Simulation summary

compound & space group & system & theory & remark & result \\
\hline
YGe$_2$TaO$_8$ & I$\bar{4}$m2, #119 & La substitutional on Y, 1/4 substitution & rev-vdW-DF2 & - & theoretical largest E$_g$ near the Fermi energy 3.481 eV; theoretical ε(lowest unoccupied) − ε(highest occupied) 3.481 eV \\
Cs$_3$PoSe & P$\bar{6}$, #174 & S substitutional on Po (site 2 of 2), 1/6 substitution & DFT (LDA) & - & theoretical largest E$_g$ near the Fermi energy 1.005 eV; theoretical ε(lowest unoccupied) − ε(highest occupied) 1.005 eV \\
GaAl$_3$B$_2$P$_6$ & C2, #5 & - & TPSSh & - & theoretical largest E$_g$ near the Fermi energy 1.519 eV; theoretical ε(lowest unoccupied) − ε(highest occupied) 1.519 eV \\
MgPb2Sn2Se5 & Imm2 & - & HISS+SOC & - & theoretical largest E$_g$ near the Fermi energy 0.202 eV; theoretical ε(lowest unoccupied) − ε(highest occupied) 0.202 eV \\
Pt3Se4Te2 & - & neutral Pt vacancy (next to 3 Se and 3 Te) in a sheet, 27-atom cell & DFT (LDA) & - & theoretical largest E$_g$ near the Fermi energy 0.298 eV; theoretical ε(lowest unoccupied) − ε(highest occupied) 0.298 eV \\
In$_5$Al$_3$As$_8$ & P222, #16 & neutral Al-on-In antisite (site 4 of 4), 32-atom simulation cell & DFT-HSE06 & - & theoretical largest E$_g$ near the Fermi energy 1.272 eV; theoretical ε(lowest unoccupied) − ε(highest occupied) 1.272 eV \\
Pb$_4$SnSTe$_4$ & C2/m, #12 & neutral Te vacancy (next to 3 Pb and 3 Sn), 30-atom simulation cell & HSE12 & - & theoretical largest E$_g$ near the Fermi energy 0.708 eV; theoretical ε(lowest unoccupied) − ε(highest occupied) 0.708 eV \\
Sr$_3$CaHf$_4$O$_{12}$ & Pm, #6 & Ta substitutional on Hf (site 1 of 2), 1/8 substitution & AM05 & doubtful: the moment doesn't fit the electron count, so bands are partly filled on this k-mesh & theoretical largest E$_g$ near the Fermi energy 3.657 eV; theoretical ε(lowest unoccupied) − ε(highest occupied) 0.000 eV \\
Cd$_8$GaP$_{15}$ & P1, #1 & - & r2SCAN-L & - & theoretical largest E$_g$ near the Fermi energy 0.481 eV; theoretical ε(lowest unoccupied) − ε(highest occupied) 0.481 eV \\
NaTl3Br4 & Cmmm & - & DFT-HSE06 & - & theoretical largest E$_g$ near the Fermi energy 2.741 eV; theoretical ε(lowest unoccupied) − ε(highest occupied) 2.741 eV \\
LaBrI$_2$ & - & Se substitutional on Br in a sheet, 1/8 substitution & DFT-PBEsol & - & theoretical largest E$_g$ near the Fermi energy 1.818 eV; theoretical ε(lowest unoccupied) − ε(highest occupied) 0.395 eV \\
In4Ga2PAs5 & Pmm2 & neutral As vacancy (site 5 of 5), 24-atom cell & PBE0 & - & theoretical largest E$_g$ near the Fermi energy 0.405 eV; theoretical ε(lowest unoccupied) − ε(highest occupied) 0.000 eV \\
Ca$_4$PdO$_6$ & R$\bar{3}$c, #167 & - & GW (G₀W₀@r2SCAN) & - & theoretical largest E$_g$ near the Fermi energy 3.857 eV; theoretical ε(lowest unoccupied) − ε(highest occupied) 3.857 eV \\
Bi$_2$Ge$_3$O$_9$ & P6$_3$/m, #176 & Te substitutional on Bi, 1/4 substitution & HSE06+D3(BJ) & - & theoretical largest E$_g$ near the Fermi energy 4.361 eV; theoretical ε(lowest unoccupied) − ε(highest occupied) 0.000 eV \\
RbFeS$_2$O$_8$ & P$\bar{3}$, #147 & neutral O vacancy (4-fold site), 36-atom simulation cell & LDA+U & not the ground state & theoretical largest E$_g$ near the Fermi energy 1.182 eV; theoretical ε(lowest unoccupied) − ε(highest occupied) 1.182 eV \\
MgSnO$_2$ & Fmm2, #42 & neutral Sn vacancy (site 2 of 2), 36-atom simulation cell & DFT-HSE06 & - & theoretical largest E$_g$ near the Fermi energy 1.614 eV; theoretical ε(lowest unoccupied) − ε(highest occupied) 1.176 eV; total magnetic moment per cell 2 Bohr magnetons; max. atomic spin moment m$_s$ 0.108 Bohr magnetons \\